Simulation summary

Task: estimate the r²SCAN+U shifted to the HSE06 gap result for triclinic La₂NiPuO₈ [No. 2].
Answer: RI (long-wavelength limit) 2.32, electronic dielectric constant 5.38, n at 589 nm 2.51, Δn(λ → ∞) 0.389, optical birefringence at 589 nm 0.497 and photon energy hν at the 1 per micron onset of direct absorption 2.56 eV

Q: What does r²SCAN+rVV10 shifted to the HSE06 gap give for RbBrCl3 [P1]?
A: The RI (long-wavelength limit) is 1.94, the electronic dielectric constant is 3.77, the n at 589 nm is 2.05, the Δn(λ → ∞) is 0.703, the optical birefringence at 589 nm is 0.853 and the Abbe number (νd) is 11.

Task: estimate the r²SCAN+rVV10 shifted to the HSE06 gap result for monoclinic FeTaTe₂ [No. 8].
Answer: RI (long-wavelength limit) 5.48, electronic dielectric constant 30.0, n at 589 nm 3.67, Δn(λ → ∞) 3.328, optical birefringence at 589 nm 0.881 and photon energy hν at the 1 per micron onset of direct absorption 0.26 eV

Q: What does r²SCAN+rVV10 shifted to the HSE06 gap give for monoclinic MgHSe [No. 12]?
A: The RI (long-wavelength limit) is 1.93, the electronic dielectric constant is 3.71, the n at 589 nm is 1.99, the Δn(λ → ∞) is 0.064, the optical birefringence at 589 nm is 0.071 and the Abbe number (νd) is 21.

Q: What does r²SCAN+rVV10 shifted to the HSE06 gap give for C9H10Br2O [P-1]?
A: The RI (long-wavelength limit) is 1.80, the electronic dielectric constant is 3.23, the n at 589 nm is 1.85, the Δn(λ → ∞) is 0.241, the optical birefringence at 589 nm is 0.289 and the Abbe number (νd) is 21.

Q: What does r²SCAN shifted to the HSE06 gap give for rhombohedral Gd₂(SO₄)₃ [No. 167]?
A: The RI (long-wavelength limit) is 1.49, the electronic dielectric constant is 2.22, the n at 589 nm is 1.50, the Δn(λ → ∞) is 0.003, the optical birefringence at 589 nm is 0.004 and the Abbe number (νd) is 85.

Task: estimate the r²SCAN+rVV10 shifted to the HSE06 gap result for monoclinic Rb₃YSc₂Te₆ [No. 12].
Answer: RI (long-wavelength limit) 2.54, electronic dielectric constant 6.44, n at 589 nm 2.91, Δn(λ → ∞) 0.191, optical birefringence at 589 nm 0.402 and photon energy hν at the 1 per micron onset of direct absorption 2.44 eV

Q: What does r²SCAN+U+rVV10 shifted to the HSE06 gap give for monoclinic KCdNiCl₆ [No. 5]?
A: The RI (long-wavelength limit) is 2.01, the electronic dielectric constant is 4.04, the n at 589 nm is 1.73, the Δn(λ → ∞) is 0.447, the optical birefringence at 589 nm is 0.476 and the photon energy hν at the 1 per micron onset of direct absorption is 1.53 eV.

Q: What does r²SCAN shifted to the HSE06 gap give for Pb2V2O5(SeO3)2 [P-1]?
A: The RI (long-wavelength limit) is 2.20, the electronic dielectric constant is 4.83, the n at 589 nm is 2.29, the Δn(λ → ∞) is 0.167, the optical birefringence at 589 nm is 0.196 and the Abbe number (νd) is 18.

Q: What does r²SCAN shifted to the HSE06 gap give for monoclinic Rb₂Ba₂IrO₆ [No. 12]?
A: The RI (long-wavelength limit) is 2.03, the electronic dielectric constant is 4.13, the n at 589 nm is 2.28, the Δn(λ → ∞) is 0.128, the optical birefringence at 589 nm is 0.253 and the photon energy hν at the 1 per micron onset of direct absorption is 2.33 eV.

Task: estimate the r²SCAN+U+rVV10 shifted to the HSE06 gap result for monoclinic NiAl₂Cl₈ [No. 15].
Answer: RI (long-wavelength limit) 1.72, electronic dielectric constant 2.96, n at 589 nm 1.74, Δn(λ → ∞) 0.032, optical birefringence at 589 nm 0.036 and Abbe number (νd) 40

Task: estimate the r²SCAN shifted to the HSE06 gap result for orthorhombic InB₄O₇ [No. 31].
Answer: RI (long-wavelength limit) 2.00, electronic dielectric constant 3.98, n at 589 nm 0.94, Δn(λ → ∞) 0.095, optical birefringence at 589 nm 0.841 and photon energy hν at the 1 per micron onset of direct absorption 1.75 eV